DFT results

r2SCAN+rVV10//rev-vdW-DF2 run on reaction Co(acac)2* → Co(CH3C(O)CHC(CH2)O)(acac)* + H* on Co/Si-terminated CoSi(100) precovered with 10.2 H per nm², 1.56 nm² cell, acac: acetylacetonate (remark: the same calculation in rev-vdW-DF2 missed its lab check on clean surfaces' barriers; the slab's lower magnetic state isn't used; may be bound too weakly, as this method favours another spin) finished: reaction barrier measured from the adsorbed reactant = 1.40 eV, ETS relative to the gas-phase reactant = -0.08 eV, ΔETS relative to the clean surface (gas-phase reference for both) = 2.18 eV
PBE0-D3(BJ) on r2SCAN+rVV10 geometries run on amorphous LaAlO3, reaction Al-O + CH3OH → Al-OCH3 + H-O of one molecule with one Al-O bond, lowest found in a search over such bonds (remark: the same calculation in r2SCAN+rVV10 missed its lab check on reaction energies; a learned potential made the glass; the search is unsure in glasses with a metal; the attacked bond doesn't fully break) finished: reaction energy relative to the gas-phase molecule and the pristine glass (negative = exothermic) = -0.61 eV
LC-ωPBE-D3(BJ)/SMD//B3LYP-D4 run on wet-etch cleavage of the Si–O linkage of the Si cluster SiH2(SiH3)–OH by water in aqueous medium, in neat water with 3 additional explicit waters, associative route (remark: this method missed its lab check; the change with temperature is unreliable) finished: log10 k (Eyring, per bond, k in s⁻¹, 80 °C, pure water) = -2.3, log10 k (Eyring, per bond, k in s⁻¹, 160 °C, pure water) = -1.0
r2SCAN run on interstitial H in amorphous In-Al oxide (In:Al = 2:1), charge -1, with H bonded to In at 1.76 Å, In at 1.96 Å, and 2.27 Å from the nearest O (remark: a learned potential made the glass; this method's wavenumbers just missed their lab check) finished: maximum harmonic vibrational wavenumber of H = 1764 cm⁻¹, Bader atomic charge of H = -0.40 e